Simulation summary

| Formula | Theory | Remark | n-type barrier height [eV] | p-type barrier height [eV] |
|---|---|---|---|---|
| CdZnTe$_2$ (110) with a Ti$_3$Sb overlayer | r2SCAN with HSE06 band edges | this method failed its lab check | 0.65 | 0.83 |